[B2GP-PLYP-D3(BJ)//ωB97X-D3(BJ)] gas-phase dissociative ionization e⁻ + NbCl5(SMe2) → NbCl5⁺ + Me2S + 2 e⁻ (remark: not checked against measurements): thermochemical threshold energy at 0 K = 11.14 eV
[B2GP-PLYP-D3(BJ)//ωB97X-D3(BJ)] gas-phase dissociative ionization e⁻ + SiBr(NMe2) → SiBr + NMe2⁺ (rearranged) + 2 e⁻ (remark: not checked against measurements): thermochemical threshold energy at 0 K = 9.74 eV